## Al3HoCl12 [P3112]
r2SCAN+rVV10 shifted to the HSE06 gap results
refractive index at 589 nm (across c): 1.65
refractive index at 589 nm (along c): 1.64

## Bi2S6O21 [P-1]
r2SCAN+rVV10 shifted to the HSE06 gap results
refractive index at 589 nm (at 43° from c): 1.76
refractive index at 589 nm (at 35° from a): 1.77
refractive index at 589 nm (nearly perpendicular to the ac plane): 1.79

## SnP4O12 [C2/c]
r2SCAN shifted to the HSE06 gap results
refractive index at 589 nm (at 53° from a): 1.61
refractive index at 589 nm (along b): 1.63
refractive index at 589 nm (at 26° from c): 1.63

## RuNa3Br7 [Cm]
r2SCAN+rVV10 shifted to the HSE06 gap results
refractive index at 589 nm (at 37° from a): 2.13
refractive index at 589 nm (along b): 2.26
refractive index at 589 nm (at 42° from c): 2.32